Simulation summary

- Si$_{3}$N$_{4}$(0001) (β phase, NH$_{2}$: 6.0 nm⁻², NH: 6.0 nm⁻²), surface N atom (bonded to 2 H and Si, and to Br of the adsorbate; donating an H bond to N; level with the adsorbate-free surface's top heavy atom) beside intact adsorbed Br2, coverage 0.67 per nm²: r2SCAN ΔSCF on r2SCAN+rVV10 geometries (remark: its lab check passed, but had no case like this) N 1s binding energy (referenced to the vacuum level of the adsorbate-free surface, calibrated to one measured line) 402.75 eV, N 1s relative binding energy (substrate line set to zero) 2.33 eV, N 1s CLS in the initial-state approximation, relative to the substrate peak 2.27 eV, screening component of the substrate-referenced nitrogen 1s binding-energy shift 0.06 eV
- OH-terminated amorphous HfO$_{2}$ (6.7 OH nm⁻²), reaction Hf(NMe2)4 → HfC8H24N4(H)* (in which the surface's O-H bond parts, with what it took from the surface in brackets; Hf(NMe2)4 = tetrakis(dimethylamido)hafnium) at a full inhibitor layer of hexafluoroacetylacetone (enol) (bound by Hhfac + OH* → C5HO2F6* + H2O; 2.5 per nm²), less one molecule per cell,, 1.19 nm² cell, gas at 10 Pa: transition-state theory on r2SCAN+rVV10 (remark: not checked against measurements; one patch of a glass that a learned potential made; the reference layer relaxed to a lower form; with estimated vibrations) log10 of the prefactor of the reaction from the adsorbed state in s⁻¹ at 250 °C 9.9
- aqueous-phase reaction of OH⁻ with SiH$_{2}$(OH)-SiH$_{2}$F (Si cluster model) that breaks the Si-Si bond, 3 further explicit waters, etchant at 1 mol/L, associative path: LC-ωPBE-D3(BJ)/SMD//B3LYP-D4 (remark: this method missed its lab check; the change with temperature is unreliable) base-10 logarithm of the per-bond Eyring rate in s⁻¹ at 80 °C and an etchant concentration of 1 mol L⁻¹ 5.7
- amorphous In-Ga-Zn-O (In:Ga:Zn = 2:2:1), Ga atom (bonded to 4 O; 2.77 Å from the defect) at interstitial H (charge -1; as a hydroxyl; nearest metals In at 2.5 Å, In at 2.7 Å, Ga at 2.8 Å, In at 2.8 Å and In at 2.9 Å): DFT (r2SCAN) (remark: not checked against measurements; a learned potential made the glass; metals trap two of the electrons, and in HSE06 such forms are almost never as stable as charge +1; without the cell's charged background, about 0.2 eV higher per unit of positive charge; with the core hole its sign may differ) initial-state gallium 1s core-electron binding energy minus its mean value in the film without defects 0.10 eV, change in the atom's initial-state Ga 1s binding energy on introducing the defect 0.28 eV
- CH$_{3}$NC(CH$_{3}$)NC on the (111) surface of copper: r2SCAN+rVV10//rev-vdW-DF2 (remark: the same calculation in rev-vdW-DF2 missed its lab check) ΔE$_{f}$ (vs. CH$_{4}$(g), NH$_{3}$(g), H$_{2}$(g)) 6.17 eV
- O vacancy with 2 neighboring O replaced by 2 N, near the a-HfO$_{2}$/a-InGa$_{3}$Zn$_{2}$O$_{8}$ interface, 0.7 Å into the amorphous InGa3Zn2O8 from interface 1: hybrid DFT (HSE06) (remark: one site in one model; the defect moves or rebonds away from this site; this method missed its lab check) A$_{iso}$(14N) of the atom with the highest spin population, q = +3 27.0 MHz
- regular Al-O bond near the interface of Al2O3 on Al0.25Ga0.75N(0001), 1.6 Å into the amorphous Al2O3 from interface 1, the Ga face, (0001), of Al0.25Ga0.75N against Al2O3, total charge 0, reaction: Al-O + H2 → Al-H + H-O: r2SCAN+rVV10 (remark: one path at one site in one model; not checked against measurements) forward activation energy 0.38 eV
- the aqueous oxidation of the Ga-P bond of GaCl2(H2O)-PH2 (a cluster model of GaP) by H2O2, 3 further explicit waters, etchant at 1 mol/L, multistep oxidation: PBE0-D3(BJ)/SMD//B3LYP-D4 (remark: this method missed its lab check; in ωB97M-V/SMD it lies below a neighboring minimum, so is no barrier from that side; includes the metal's uptake of water; the metal may hold too few waters) G$_{rel}$ of the 2nd TS (H transfer, 25 °C, reference: reactants at infinite separation) -327.7 kJ mol⁻¹
- reaction 2 Ni(PF3)4(g) + SiH3N(CH3)2(g) → Ni2Si(s) + 8 PF3(g) + CH3NCH2(g) + 2 H2(g): optB88-vdW//rev-vdW-DF2 (remark: this method missed its lab check, putting depositions too far uphill) ΔE$_{elec}$ of reaction 3.67 eV, reaction Gibbs energy at 200 °C with all gaseous species at partial pressures of 1 bar -2.73 eV, reaction Gibbs energy at 300 °C with all gaseous species at partial pressures of 1 bar -3.90 eV, reaction Gibbs energy at 400 °C with all gaseous species at partial pressures of 1 bar -5.06 eV
- third transition state (TS3) on the pathway in which HF$_{2}$⁻ attacks Si(CH$_{3}$)$_{2}$(NH$_{2}$)-NHSiH$_{3}$ (a cluster representing SiCN) in water and cleaves its Si–N bond, 3 further explicit waters, etchant at 1 mol/L, associative path; at this point: Si-N breaks and H transfer: B3LYP-D4/C-PCM distance between the central Si and the leaving N 2.209 angstrom, imag. freq. (abs. value) 674 1/cm
- Al(CH3)3 adsorbed on Al-terminated RuAl(100) precovered with 1.2 (EtCp) per nm², 1.61 nm² cell: r2SCAN+rVV10//rev-vdW-DF2 (remark: the same calculation in rev-vdW-DF2 missed its lab check on clean surfaces; the search may have missed a lower arrangement of the layer) binding energy to the surface (negative if bound) -1.46 eV
- aqueous oxidation of the Si-Si bond of SiH(OH)-Si on an edge of a ten-atom cage cut from silicon and capped with H, as on a (100) face (a cluster model of silicon) by peracetic acid, 3 further explicit waters, etchant at 1 mol/L, multistep oxidation: PBE0-D3(BJ)/SMD//B3LYP-D4 (remark: this method missed its lab check) ΔG of the reactant complex vs. separated reactants (25 °C) 10.4 kJ mol⁻¹, free energy of activation from the separated reactants to the first transition state at 25 °C (Si–O bond formation with 3 hydrogen transfers) 73.7 kJ mol⁻¹, free energy ΔG of the reaction intermediate referenced to infinitely separated reactants (adduct, 25 °C) 46.0 kJ mol⁻¹, Gibbs energy of the second transition state relative to the separated reactants (2 Si-O bonds form, Si-Si breaks and O-O breaks, 25 °C) 73.4 kJ/mol, G$_{rel}$ of the product complex (25 °C, reference: infinitely separated reactants) -468.6 kJ mol⁻¹